DFT results

TiFe2Zn (P4/mmm) by DFT (r2SCAN) → reflectance (450 nm) 51 %, reflectance (550 nm) 58 %, reflectance (633 nm) 57 %, reflectance (650 nm) 57 %
ScZrFeCu (F-43m) by DFT (r2SCAN) → reflectance (450 nm) 41 %, reflectance (550 nm) 46 %, reflectance (633 nm) 55 %, reflectance (650 nm) 56 %
Pd6ZnIn (P4/mmm) by DFT (r2SCAN) → reflectance (450 nm) 58 %, reflectance (550 nm) 64 %, reflectance (633 nm) 65 %, reflectance (650 nm) 65 %
Pt6AlSn (P4/mmm) by DFT (r2SCAN) → reflectance (450 nm) 66 %, reflectance (550 nm) 62 %, reflectance (633 nm) 63 %, reflectance (650 nm) 63 %
Ca8Cu3In4N5 (Immm) by DFT (r2SCAN) → reflectance (450 nm) 48 %, reflectance (550 nm) 47 %, reflectance (633 nm) 47 %, reflectance (650 nm) 49 %
Y5Pt2As (I4/mcm) by DFT (r2SCAN) → reflectance (450 nm) 35 %, reflectance (550 nm) 45 %, reflectance (633 nm) 51 %, reflectance (650 nm) 52 %
LiAg (I4_1/amd) by DFT (r2SCAN) → reflectance (450 nm) 81 %, reflectance (550 nm) 83 %, reflectance (633 nm) 82 %, reflectance (650 nm) 82 %
YAgSi2 (Cmcm) by DFT (r2SCAN) → reflectance (450 nm) 50 %, reflectance (550 nm) 51 %, reflectance (633 nm) 52 %, reflectance (650 nm) 52 %